{"formula": "Hf2GeP", "sg": "P63/mmc", "xc": "r²SCAN", "lightness (L*)": 77, "a* (CIELAB colour)": -4, "color parameter b*": 1, "CIELAB chroma": 4}
{"formula": "Y2TaRh4Ge3", "sg": "P-4m2", "xc": "r²SCAN", "lightness (L*)": 74, "a* (CIELAB colour)": 1, "color parameter b*": 0.00, "CIELAB chroma": 1}
{"formula": "LaMg2Bi2", "sg": "P-3m1", "xc": "r2SCAN+rVV10", "lightness (L*)": 71, "a* (CIELAB colour)": -1, "color parameter b*": 2, "CIELAB chroma": 2}
{"formula": "Y2Cu3AgGa4", "sg": "P-4m2", "xc": "r²SCAN", "lightness (L*)": 79, "a* (CIELAB colour)": 9, "color parameter b*": 7, "CIELAB chroma": 11}
{"formula": "ScNb", "sg": "P21/m", "xc": "r²SCAN", "lightness (L*)": 83, "a* (CIELAB colour)": 0.00, "color parameter b*": 0.00, "CIELAB chroma": 0.00}
{"formula": "tetragonal cerium dicarbide", "sg": "I4/mmm", "xc": "r²SCAN", "lightness (L*)": 76, "a* (CIELAB colour)": 10, "color parameter b*": 1, "CIELAB chroma": 10}
{"formula": "LaPdAuAl2", "sg": "P4/nmm", "xc": "r²SCAN", "lightness (L*)": 80, "a* (CIELAB colour)": 1, "color parameter b*": 2, "CIELAB chroma": 3}
{"formula": "ScNi4Ga", "sg": "Cmmm", "xc": "r²SCAN", "lightness (L*)": 82, "a* (CIELAB colour)": 1, "color parameter b*": 6, "CIELAB chroma": 6}
{"formula": "Hf4RhZn3", "sg": "P4/mmm", "xc": "r²SCAN", "lightness (L*)": 79, "a* (CIELAB colour)": 0.00, "color parameter b*": 3, "CIELAB chroma": 3}
{"formula": "NiZn2In", "sg": "Cmcm", "xc": "r²SCAN", "lightness (L*)": 82, "a* (CIELAB colour)": 3, "color parameter b*": -2, "CIELAB chroma": 4}
{"formula": "Ti3V2Si3", "sg": "P63/mcm", "xc": "r²SCAN", "lightness (L*)": 78, "a* (CIELAB colour)": 3, "color parameter b*": 3, "CIELAB chroma": 4}
{"formula": "Mg8Ag6In", "sg": "R-3", "xc": "r²SCAN", "lightness (L*)": 84, "a* (CIELAB colour)": 2, "color parameter b*": 0.00, "CIELAB chroma": 2}
{"formula": "Sr4PtAg3", "sg": "Pmm2", "xc": "r²SCAN", "lightness (L*)": 77, "a* (CIELAB colour)": 1, "color parameter b*": 2, "CIELAB chroma": 2}
{"formula": "LaIrIn4", "sg": "Pmma", "xc": "r²SCAN", "lightness (L*)": 82, "a* (CIELAB colour)": -3, "color parameter b*": 7, "CIELAB chroma": 8}
{"formula": "Sr2Zn17", "sg": "R-3m", "xc": "r²SCAN", "lightness (L*)": 87, "a* (CIELAB colour)": -1, "color parameter b*": -1, "CIELAB chroma": 1}
{"formula": "La8Au2Si", "sg": "C2/m", "xc": "r²SCAN", "lightness (L*)": 84, "a* (CIELAB colour)": -1, "color parameter b*": 4, "CIELAB chroma": 4}
{"formula": "Y3Ag4Ge2Si2", "sg": "Immm", "xc": "r²SCAN", "lightness (L*)": 74, "a* (CIELAB colour)": 0.00, "color parameter b*": 0.00, "CIELAB chroma": 0.00}
{"formula": "Ti2Co4Al3", "sg": "P-3m1", "xc": "r²SCAN", "lightness (L*)": 78, "a* (CIELAB colour)": -3, "color parameter b*": -2, "CIELAB chroma": 4}
{"formula": "Y5Sb4Te", "sg": "I4/m", "xc": "r2SCAN+rVV10", "lightness (L*)": 68, "a* (CIELAB colour)": -1, "color parameter b*": 1, "CIELAB chroma": 1}
{"formula": "Sr2AuZn", "sg": "Amm2", "xc": "r²SCAN", "lightness (L*)": 82, "a* (CIELAB colour)": 6, "color parameter b*": 10, "CIELAB chroma": 12}
{"formula": "La2Pd4AlSi3", "sg": "P-4m2", "xc": "r²SCAN", "lightness (L*)": 76, "a* (CIELAB colour)": 1, "color parameter b*": 6, "CIELAB chroma": 6}
{"formula": "AuSn3Se4", "sg": "I4/mmm", "xc": "r2SCAN+rVV10", "lightness (L*)": 83, "a* (CIELAB colour)": 2, "color parameter b*": 1, "CIELAB chroma": 2}
{"formula": "Ag2AuIn", "sg": "I4/mmm", "xc": "r²SCAN", "lightness (L*)": 93, "a* (CIELAB colour)": -2, "color parameter b*": 0.00, "CIELAB chroma": 2}
{"formula": "BaLaIr4Ge4", "sg": "P4/mmm", "xc": "r²SCAN", "lightness (L*)": 70, "a* (CIELAB colour)": 3, "color parameter b*": -3, "CIELAB chroma": 4}